Simulation summary

Q: What does DFT-r2SCAN give for Sr2CuGe2Si in Fmmm?
A: The mean atomic volume is 23.4 A^3/atom.

Q: What does DFT-r2SCAN give for Ti₃Rh₆Al in P2₁/m?
A: The mean atomic volume is 14.2 A^3/atom.

Task: estimate the r2SCAN+rVV10 result for SrSn₂S₃ in P2₁/c.
Answer: mean atomic volume 25.9 A^3/atom

Task: estimate the DFT-r2SCAN result for Au₈Ga₂Sn in C2/m.
Answer: mean atomic volume 18.8 A^3/atom

Q: What does r2SCAN+rVV10 give for La2SnBi in Cmcm?
A: The mean atomic volume is 34.3 A^3/atom.

Task: estimate the r2SCAN+rVV10 result for C12H12CrO6 in R3c.
Answer: mean atomic volume 9.6 A^3/atom

Task: estimate the DFT-r2SCAN result for BaAg₂F₆ in P-31m.
Answer: mean atomic volume 17.8 A^3/atom

Task: estimate the DFT-r2SCAN result for Co₃Rh in Pm-3m.
Answer: mean atomic volume 11.9 A^3/atom

Q: What does r2SCAN+rVV10 give for Cs₃CeY₂Te₆ in C2/m?
A: The mean atomic volume is 40.0 A^3/atom.

Q: What does r2SCAN+rVV10 give for CsRb₂LiBr₄ in Cmcm?
A: The mean atomic volume is 38.0 A^3/atom.

Q: What does DFT-r2SCAN give for Zr₃Zn₃Al₂ in Cmcm?
A: The mean atomic volume is 17.9 A^3/atom.

Task: estimate the DFT-r2SCAN result for Ti₄Ni₅Cu in P4/mmm.
Answer: mean atomic volume 12.8 A^3/atom

Q: What does DFT-r2SCAN give for Ag6Zn6Ga in P6/mmm?
A: The mean atomic volume is 16.2 A^3/atom.

Task: estimate the DFT-r2SCAN result for CaNiAg in Imma.
Answer: mean atomic volume 18.3 A^3/atom

Task: estimate the DFT-r2SCAN result for ZrRh6Ge3P in P-6m2.
Answer: mean atomic volume 14.7 A^3/atom

Q: What does DFT-r2SCAN give for Y₂AgGa₉ in P4/mmm?
A: The mean atomic volume is 18.6 A^3/atom.

Q: What does r2SCAN+rVV10 give for Ba3Pd4Bi4 in Immm?
A: The mean atomic volume is 28.9 A^3/atom.

Q: What does DFT-r2SCAN give for FeNiRh₂ in P4/mmm?
A: The mean atomic volume is 12.8 A^3/atom.

Q: What does DFT-r2SCAN give for Ba₄AgP in P4/mmm?
A: The mean atomic volume is 41.3 A^3/atom.

Task: estimate the r2SCAN+rVV10 result for Ta₂CSe₂ in R-3m.
Answer: mean atomic volume 17.4 A^3/atom

Task: estimate the DFT-r2SCAN result for Sr₃Al₂SbO₉ in P-3m1.
Answer: mean atomic volume 11.5 A^3/atom

Q: What does DFT-r2SCAN give for Sc₁₀NiZn₃ in P6₃/mmc?
A: The mean atomic volume is 20.9 A^3/atom.

Q: What does DFT-r2SCAN give for Y3ScZn8 in R3m?
A: The mean atomic volume is 18.3 A^3/atom.

Task: estimate the r2SCAN+U result for Mg₃₀MnNbO₃₂ in P4/mmm.
Answer: mean atomic volume 9.5 A^3/atom

Task: estimate the r2SCAN+rVV10 result for TeS₇Br₂ in Pnma.
Answer: mean atomic volume 27.9 A^3/atom

Q: What does DFT-r2SCAN give for Rb₂CeF₆ in Immm?
A: The mean atomic volume is 18.7 A^3/atom.

Q: What does DFT-r2SCAN give for La₂MgGa in P4/mmm?
A: The mean atomic volume is 28.7 A^3/atom.

Task: estimate the DFT-r2SCAN result for Ag₂ZnF₈ in P2₁/c.
Answer: mean atomic volume 13.4 A^3/atom

Q: What does DFT-r2SCAN give for La₄Ru₂Au in Cc?
A: The mean atomic volume is 27.2 A^3/atom.

Q: What does DFT-r2SCAN give for AuGaGe in P6₃mc?
A: The mean atomic volume is 20.9 A^3/atom.

Task: estimate the r2SCAN+rVV10 result for NaCu₃ZrTe₄ in P-43m.
Answer: mean atomic volume 28.1 A^3/atom

Task: estimate the r2SCAN+rVV10 result for K₄SnS₄ in P4₂/nmc.
Answer: mean atomic volume 30.4 A^3/atom